Calculated properties

Within r2SCAN+rVV10, Sb(0001) on top of PbS(111) is found to have a shortest distance across of 3.44 Å and an interface dipole of 0.338 eV.